Computed values

* Y5Cu4Au (space group P4/mmm, no. 123): r²SCAN formation energy -0.36 eV/atom
* SrThNb2O8 (space group I-4): r²SCAN formation energy -3.38 eV/atom
* CsSc(CO3)2 (space group C2/c, no. 15): r²SCAN formation energy -2.25 eV/atom
* Bi2ZnMnO6 (space group R3, no. 146): r2SCAN+U formation energy -1.58 eV/atom
* Ca3Er2UN6 (space group C2/m): r²SCAN formation energy -1.72 eV/atom
* Mg5InGa2 (space group Imm2, no. 44): r²SCAN formation energy -0.09 eV/atom
* C13H19ClINO (space group P-1, no. 2): r2SCAN+rVV10 formation energy -0.19 eV/atom
* Mg2TiGa (space group P4/mmm): r²SCAN formation energy -0.18 eV/atom
* InNb(PO4)2(SO4) (space group Cc, no. 9): r²SCAN formation energy -2.20 eV/atom
* SrNpTaO6 (space group P-31c, no. 163): r²SCAN formation energy -3.25 eV/atom
* B32 LiZn: r²SCAN formation energy -0.21 eV/atom
* Y5Pd4Pt (space group P4/mmm, no. 123): r²SCAN formation energy -0.97 eV/atom
* BaCa2PtO5 (space group Immm): r²SCAN formation energy -2.36 eV/atom
* Hg2PaF6 (space group P-31m, no. 162): r²SCAN formation energy -2.96 eV/atom
* Y4AsTe3 (space group Cmmm, no. 65): r2SCAN+rVV10 formation energy -1.67 eV/atom
* Fe4OF7 (space group P21): r2SCAN+U formation energy -2.40 eV/atom
* Y3Ir7B2 (space group R-3m): r²SCAN formation energy -0.80 eV/atom
* NbRu3Al2 (space group P4/mmm, no. 123): r²SCAN formation energy -0.68 eV/atom
* Mg5In5Ga2 (space group C2/m): r²SCAN formation energy -0.08 eV/atom
* BaNiScSe3 (space group P-1): r2SCAN+rVV10 formation energy -1.67 eV/atom
* LaY3Au4 (space group R-3m, no. 166): r²SCAN formation energy -0.88 eV/atom
* Rb2K2F5 (space group Cmce, no. 64): r²SCAN formation energy -2.56 eV/atom
* C10H4I2 (space group P21/c, no. 14): r2SCAN+rVV10 formation energy 0.41 eV/atom
* TaNb2W8 (space group C2/m, no. 12): r²SCAN formation energy -0.06 eV/atom